First-principles data

At the dielectric-dependent r²SCAN hybrid on r²SCAN geometries level, Ga on Si's site at the Frank partial of vacancy type in Si [Fd-3m] (Burgers vector 1/3⟨111⟩, line along ⟨110⟩, fault plane (111), core structure: 5/7 ring, with every atom fourfold, one defect per 15.4 Å of line) (remark: the same calculation in r2SCAN missed its lab check) shows a defect–dislocation binding energy for q = -1, positive for attraction of 0.50 eV.